Simulation summary

When Gd2Cu2S5 in P42/m is calculated with DFT (PBEsol), the magnetic moment is 1.53 μB per atom. When NiGe$_2$F$_6$ in C2/m is calculated with rev-vdW-DF2, the magnetic moment is 0.22 μB per atom. We ran DFT (PBEsol) on Ir$_2$Co$_8$Ni in C2/m and found that its magnetic moment is 1.22 μB per atom. When TaTi$_5$C$_4$ in P3m1 is calculated with AM05, the magnetic moment is 0.04 μB per atom. We ran DFT (PBEsol) on FeCo$_3$Ni$_3$ in P6$_3$/m (-3.6% (0001) biaxial strain) and found that its magnetic moment is 1.31 μB per atom. When Mn$_{13}$Co$_2$ in C2/m is calculated with DFT (PBEsol) (remark: doubtful), the magnetic moment is 0.15 μB per atom. We ran PBEsol+SOC on MnNi2 in Immm (remark: not the ground state) and found that its magnetic moment is 0.69 μB per atom. When AgFeSnSe$_4$ in Imma is calculated with DFT (r2SCAN), the magnetic moment is 0.14 μB per atom.